Calculated properties

AlPtCoTi [I-4m2, #119]
functional: r²SCAN
mean density of states in a window of roughly ±0.2 eV centred on EF: 0.326 states/eV per atom
average vF: 2.811 10⁵ m/s

CuNiPt6 [I4/mmm]
functional: r²SCAN
mean density of states in a window of roughly ±0.2 eV centred on EF: 1.433 states/eV per atom

TaNb [Cmmm, #65], lattice parameters set to NbMo values
functional: mBEEF
mean density of states in a window of roughly ±0.2 eV centred on EF: 1.280 states/eV per atom
average vF: 5.887 10⁵ m/s

Hf5C4As [Immm, #71]
functional: HISS
mean density of states in a window of roughly ±0.2 eV centred on EF: 0.118 states/eV per atom